{"formula": "V9Ni2Si", "sg": "P-3c1", "case": "double counting: fixed, bands: r2scan, kelvin: 600", "xc": "r²SCAN+DMFT at 600 K with a fixed double counting, paramagnetic", "gap in the paramagnetic DMFT spectral function [eV]": 0.0, "DFT+DMFT mass enhancement factor": 1.25, "Sommerfeld coefficient γ per formula unit from DMFT [mJ/(mol K²)]": 36.1, "largest PM-state long-lived site magnetic moment along one axis calculated with DMFT [μB]": 0.21, "largest DMFT instantaneous on-site magnetic moment (z component) [μB]": 1.85}
{"formula": "Sr3Ni8B8", "sg": "P-1, no. 2", "case": "double counting: fixed, bands: pbesol, kelvin: 600", "xc": "PBEsol+DMFT at 600 K with a fixed double counting, paramagnetic", "gap in the paramagnetic DMFT spectral function [eV]": 0.0, "DFT+DMFT mass enhancement factor": 1.17, "Sommerfeld coefficient γ per formula unit from DMFT [mJ/(mol K²)]": 17.1, "largest PM-state long-lived site magnetic moment along one axis calculated with DMFT [μB]": 0.05, "largest DMFT instantaneous on-site magnetic moment (z component) [μB]": 1.05}
{"formula": "NbV2Pd9", "sg": "I4/mmm, no. 139", "case": "double counting: fixed, bands: r2scan, kelvin: 600", "xc": "r²SCAN+DMFT at 600 K with a fixed double counting, paramagnetic", "gap in the paramagnetic DMFT spectral function [eV]": 0.0, "largest PM-state long-lived site magnetic moment along one axis calculated with DMFT [μB]": 1.18, "largest DMFT instantaneous on-site magnetic moment (z component) [μB]": 2.24}
{"formula": "LaCo4B", "sg": "P6/mmm, no. 191", "case": "double counting: fixed, bands: pbesol, kelvin: 600", "xc": "PBEsol+DMFT at 600 K with a fixed double counting, paramagnetic", "gap in the paramagnetic DMFT spectral function [eV]": 0.0, "DFT+DMFT mass enhancement factor": 2.37, "Sommerfeld coefficient γ per formula unit from DMFT [mJ/(mol K²)]": 85.6, "largest PM-state long-lived site magnetic moment along one axis calculated with DMFT [μB]": 1.21, "largest DMFT instantaneous on-site magnetic moment (z component) [μB]": 1.73}
{"formula": "Cr2Co4P3", "sg": "Pm", "case": "double counting: fixed, bands: r2scan, kelvin: 600", "xc": "r²SCAN+DMFT at 600 K with a fixed double counting, paramagnetic", "gap in the paramagnetic DMFT spectral function [eV]": 0.0, "DMFT local moment m_loc on long timescales [μB]": 1.93, "DMFT instantaneous local magnetic moment [μB]": 2.66}
{"formula": "NbCr4C2N", "sg": "R-3m, no. 166", "case": "double counting: fixed, bands: pbesol, kelvin: 600", "xc": "PBEsol+DMFT at 600 K with a fixed double counting, paramagnetic", "gap in the paramagnetic DMFT spectral function [eV]": 0.0, "largest PM-state long-lived site magnetic moment along one axis calculated with DMFT [μB]": 2.53, "largest DMFT instantaneous on-site magnetic moment (z component) [μB]": 3.05}
{"formula": "Fe9Si", "sg": "R-3m", "case": "double counting: fixed, bands: pbesol, kelvin: 600", "xc": "PBEsol+DMFT at 600 K with a fixed double counting, paramagnetic", "gap in the paramagnetic DMFT spectral function [eV]": 0.0, "largest PM-state long-lived site magnetic moment along one axis calculated with DMFT [μB]": 2.24, "largest DMFT instantaneous on-site magnetic moment (z component) [μB]": 2.56}
{"formula": "B2 CoGa", "sg": "Pm-3m", "case": "double counting: fixed, kelvin: 600", "xc": "r²SCAN+DMFT at 600 K with a fixed double counting, paramagnetic", "gap in the paramagnetic DMFT spectral function [eV]": 0.0}
{"formula": "Ti7MnAl24", "sg": "P4/mmm", "xc": "PBEsol+DMFT at 600 K with a fixed double counting, paramagnetic", "gap in the paramagnetic DMFT spectral function [eV]": 0.0, "DMFT instantaneous local magnetic moment [μB]": 2.59, "DMFT local moment m_loc on long timescales [μB]": 1.93}
{"formula": "CrTi3N4", "sg": "Pm-3m, no. 221", "case": "double counting: following, bands: r2scan, kelvin: 600", "xc": "r²SCAN+DMFT at 600 K, paramagnetic", "gap in the paramagnetic DMFT spectral function [eV]": 0.0, "largest PM-state long-lived site magnetic moment along one axis calculated with DMFT [μB]": 1.60, "largest DMFT instantaneous on-site magnetic moment (z component) [μB]": 2.16}
{"formula": "Ni2Pd6Ag", "sg": "I4/mmm, no. 139", "case": "double counting: fixed, bands: r2scan, kelvin: 600", "xc": "r²SCAN+DMFT at 600 K with a fixed double counting, paramagnetic", "gap in the paramagnetic DMFT spectral function [eV]": 0.0, "largest PM-state long-lived site magnetic moment along one axis calculated with DMFT [μB]": 0.70, "largest DMFT instantaneous on-site magnetic moment (z component) [μB]": 1.05}
{"formula": "Ti2ReIr", "sg": "P4/mmm", "xc": "r²SCAN+DMFT at 600 K with a fixed double counting, paramagnetic", "gap in the paramagnetic DMFT spectral function [eV]": 0.0, "DFT+DMFT mass enhancement factor": 1.05, "Sommerfeld coefficient γ per formula unit from DMFT [mJ/(mol K²)]": 2.5, "largest DMFT instantaneous on-site magnetic moment (z component) [μB]": 1.54, "largest PM-state long-lived site magnetic moment along one axis calculated with DMFT [μB]": 0.05}
{"formula": "MnFe3B2", "sg": "Amm2, no. 38", "xc": "PBEsol+DMFT at 600 K with a fixed double counting, paramagnetic", "gap in the paramagnetic DMFT spectral function [eV]": 0.0, "DMFT instantaneous local magnetic moment [μB]": 2.42, "DMFT local moment m_loc on long timescales [μB]": 1.93}
{"formula": "TiV2N3", "sg": "P-3m1", "case": "double counting: following, bands: r2scan, kelvin: 600", "xc": "r²SCAN+DMFT at 600 K, paramagnetic", "gap in the paramagnetic DMFT spectral function [eV]": 0.0}
{"formula": "Mn2TiSi", "sg": "Fm-3m", "case": "double counting: fixed, bands: r2scan, kelvin: 600", "xc": "r²SCAN+DMFT at 600 K with a fixed double counting, paramagnetic", "gap in the paramagnetic DMFT spectral function [eV]": 0.0, "largest PM-state long-lived site magnetic moment along one axis calculated with DMFT [μB]": 0.68, "largest DMFT instantaneous on-site magnetic moment (z component) [μB]": 1.96}
{"formula": "Co3Rh5", "sg": "P63/mmc, no. 194", "case": "double counting: fixed, bands: r2scan, kelvin: 600", "xc": "r²SCAN+DMFT at 600 K with a fixed double counting, paramagnetic", "gap in the paramagnetic DMFT spectral function [eV]": 0.0, "largest PM-state long-lived site magnetic moment along one axis calculated with DMFT [μB]": 0.86, "largest DMFT instantaneous on-site magnetic moment (z component) [μB]": 1.68}
{"formula": "Ni9Ge", "sg": "P4/mmm, no. 123", "case": "double counting: fixed, bands: pbesol, kelvin: 600", "xc": "PBEsol+DMFT at 600 K with a fixed double counting, paramagnetic", "gap in the paramagnetic DMFT spectral function [eV]": 0.0, "DFT+DMFT mass enhancement factor": 1.92, "Sommerfeld coefficient γ per formula unit from DMFT [mJ/(mol K²)]": 116.6, "largest PM-state long-lived site magnetic moment along one axis calculated with DMFT [μB]": 0.32, "largest DMFT instantaneous on-site magnetic moment (z component) [μB]": 1.05}
{"formula": "Ti2TcIr", "sg": "Fm-3m, no. 225", "case": "double counting: fixed, bands: r2scan, kelvin: 600", "xc": "r²SCAN+DMFT at 600 K with a fixed double counting, paramagnetic", "gap in the paramagnetic DMFT spectral function [eV]": 0.0, "DFT+DMFT mass enhancement factor": 1.08, "Sommerfeld coefficient γ per formula unit from DMFT [mJ/(mol K²)]": 2.0, "largest PM-state long-lived site magnetic moment along one axis calculated with DMFT [μB]": 0.00, "largest DMFT instantaneous on-site magnetic moment (z component) [μB]": 1.58}
{"formula": "VMn4H5", "sg": "I4/m", "case": "double counting: fixed, bands: r2scan, kelvin: 600", "xc": "r²SCAN+DMFT at 600 K with a fixed double counting, paramagnetic", "gap in the paramagnetic DMFT spectral function [eV]": 0.0, "largest PM-state long-lived site magnetic moment along one axis calculated with DMFT [μB]": 1.47, "largest DMFT instantaneous on-site magnetic moment (z component) [μB]": 2.46}
{"formula": "Ti4Fe2Pd3Sn4", "sg": "P42/nmc, no. 137", "case": "double counting: fixed, bands: r2scan, kelvin: 600", "xc": "r²SCAN+DMFT at 600 K with a fixed double counting, paramagnetic", "gap in the paramagnetic DMFT spectral function [eV]": 0.0, "largest PM-state long-lived site magnetic moment along one axis calculated with DMFT [μB]": 0.61, "largest DMFT instantaneous on-site magnetic moment (z component) [μB]": 1.83}
{"formula": "Ca7LaCo8N8", "sg": "P-4m2, no. 115", "case": "double counting: fixed, bands: r2scan, kelvin: 600", "xc": "r²SCAN+DMFT at 600 K with a fixed double counting, paramagnetic", "gap in the paramagnetic DMFT spectral function [eV]": 0.0, "largest PM-state long-lived site magnetic moment along one axis calculated with DMFT [μB]": 0.92}
{"formula": "ScTiCoPd5", "sg": "P4/mmm, no. 123", "case": "double counting: fixed, bands: r2scan, kelvin: 600", "xc": "r²SCAN+DMFT at 600 K with a fixed double counting, paramagnetic", "gap in the paramagnetic DMFT spectral function [eV]": 0.0, "largest PM-state long-lived site magnetic moment along one axis calculated with DMFT [μB]": 0.91}
{"formula": "FePd6", "sg": "C2/m", "xc": "PBEsol+DMFT at 600 K with a fixed double counting, paramagnetic", "gap in the paramagnetic DMFT spectral function [eV]": 0.0, "largest DMFT instantaneous on-site magnetic moment (z component) [μB]": 3.23, "DMFT local moment m_loc on long timescales [μB]": 3.13}
{"formula": "KSr5Ti4V2N12", "sg": "P4mm, no. 99", "case": "double counting: fixed, bands: r2scan, kelvin: 600", "xc": "r²SCAN+DMFT at 600 K with a fixed double counting, paramagnetic", "gap in the paramagnetic DMFT spectral function [eV]": 0.0, "largest PM-state long-lived site magnetic moment along one axis calculated with DMFT [μB]": 0.39, "largest DMFT instantaneous on-site magnetic moment (z component) [μB]": 1.65}
{"formula": "NiPdO3", "sg": "Cmmm, no. 65", "case": "double counting: following, bands: r2scan, kelvin: 600", "xc": "r²SCAN+DMFT at 600 K, paramagnetic", "gap in the paramagnetic DMFT spectral function [eV]": 0.0, "largest PM-state long-lived site magnetic moment along one axis calculated with DMFT [μB]": 0.72, "largest DMFT instantaneous on-site magnetic moment (z component) [μB]": 1.27}
{"formula": "Mn2TaSi", "sg": "Fm-3m, no. 225", "case": "double counting: fixed, bands: r2scan, kelvin: 600", "xc": "r²SCAN+DMFT at 600 K with a fixed double counting, paramagnetic", "gap in the paramagnetic DMFT spectral function [eV]": 0.0, "DFT+DMFT mass enhancement factor": 1.40, "Sommerfeld coefficient γ per formula unit from DMFT [mJ/(mol K²)]": 13.5, "largest PM-state long-lived site magnetic moment along one axis calculated with DMFT [μB]": 0.33, "largest DMFT instantaneous on-site magnetic moment (z component) [μB]": 1.78}
{"formula": "cesium hexachloromolybdate(IV)", "sg": "Fm-3m, no. 225", "case": "u: 4.5, double counting: following, bands: pbesol, kelvin: 600", "xc": "PBEsol+DMFT at 600 K with U = 4.5 eV, paramagnetic", "gap in the paramagnetic DMFT spectral function [eV]": 0.0, "largest PM-state long-lived site magnetic moment along one axis calculated with DMFT [μB]": 1.88, "largest DMFT instantaneous on-site magnetic moment (z component) [μB]": 2.28}
{"formula": "K3MgHf2Ti2Te10", "sg": "P-1, no. 2", "case": "double counting: fixed, bands: r2scan, kelvin: 600", "xc": "r²SCAN+DMFT at 600 K with a fixed double counting, paramagnetic", "gap in the paramagnetic DMFT spectral function [eV]": 0.0, "largest PM-state long-lived site magnetic moment along one axis calculated with DMFT [μB]": 0.50, "largest DMFT instantaneous on-site magnetic moment (z component) [μB]": 1.50}
{"formula": "Ni4Ge3Si", "sg": "P21/m, no. 11", "xc": "PBEsol+DMFT at 600 K with a fixed double counting, paramagnetic", "gap in the paramagnetic DMFT spectral function [eV]": 0.0, "DFT+DMFT mass enhancement factor": 1.16, "Sommerfeld coefficient γ per formula unit from DMFT [mJ/(mol K²)]": 5.8, "largest DMFT instantaneous on-site magnetic moment (z component) [μB]": 0.99, "largest PM-state long-lived site magnetic moment along one axis calculated with DMFT [μB]": 0.03}
{"formula": "Ni3AuS4", "sg": "R-3m", "case": "u: 9.5, double counting: fixed, bands: pbesol, kelvin: 600", "xc": "PBEsol+DMFT at 600 K with U = 9.5 eV and a fixed double counting, paramagnetic", "gap in the paramagnetic DMFT spectral function [eV]": 0.0, "DFT+DMFT mass enhancement factor": 1.57, "Sommerfeld coefficient γ per formula unit from DMFT [mJ/(mol K²)]": 22.1, "largest PM-state long-lived site magnetic moment along one axis calculated with DMFT [μB]": 0.32, "largest DMFT instantaneous on-site magnetic moment (z component) [μB]": 1.14}
{"formula": "CaNbV2N5", "sg": "Cmcm, no. 63", "case": "double counting: fixed, bands: r2scan, kelvin: 600", "xc": "r²SCAN+DMFT at 600 K with a fixed double counting, paramagnetic", "gap in the paramagnetic DMFT spectral function [eV]": 0.0, "DFT+DMFT mass enhancement factor": 1.34, "Sommerfeld coefficient γ per formula unit from DMFT [mJ/(mol K²)]": 22.2, "largest PM-state long-lived site magnetic moment along one axis calculated with DMFT [μB]": 0.32, "largest DMFT instantaneous on-site magnetic moment (z component) [μB]": 1.65}
{"formula": "Ti5Si4", "sg": "P41212, no. 92", "xc": "r²SCAN+DMFT at 600 K with a fixed double counting, paramagnetic", "gap in the paramagnetic DMFT spectral function [eV]": 0.0, "DFT+DMFT mass enhancement factor": 1.16, "Sommerfeld coefficient γ per formula unit from DMFT [mJ/(mol K²)]": 14.6, "largest DMFT instantaneous on-site magnetic moment (z component) [μB]": 1.63, "largest PM-state long-lived site magnetic moment along one axis calculated with DMFT [μB]": 0.12}